First-principles data

Compound	Case	Theory	Remark	Result
H-terminated Si0.5Ge0.5(100)-(2×1) (one H per dimer atom)	surface Si atom (bonded to H, 2 Si and Ge; 0.1 Å below the surface's top heavy atom)	r2SCAN ΔSCF on r2SCAN+rVV10 geometries	one random arrangement of the alloy	Si 2p3/2 core ionization energy (vacuum-level reference, calibrated using one measured peak) 104.13 eV; Si 2p3/2 BE shift from the substrate signal 0.18 eV; initial-state component of the Si 2p3/2 binding energy shift with respect to the substrate line -0.11 eV; Si 2p3/2 final-state shift vs. the substrate line 0.29 eV
AlN (amorphous)	reaction Al-N + NH3 → Al-NH2 + H-N of one molecule with one Al-N bond, at one 1.86 Å bond picked for a low product, with the attacked Al bonded to 4 N, and the leaving N to 4 Al at angles of 94°, 101° and 139° to the bond	r2SCAN+rVV10	barely checked against measurements; a learned potential made the glass; other bonds change too; probably about 0.2 eV too low, to judge by coupled cluster on molecules; the search is unsure in glasses with a metal; next to no barrier is left with zero-point energy; the attacked bond doesn't fully break	activation energy relative to the molecule's lowest-energy state next to the bond 0.10 eV